First-principles data

r2SCAN+D3(BJ)-ATM+SOC predicts that RhAcH₆ [R3̄m] ((0001) biaxial strain, ε = -1%) has a cell volume per atom of 9.8 Å3/atom.
PBEsol predicts that Al₃In₂N₅ [R3m] has a cell volume per atom of 12.4 Å3/atom.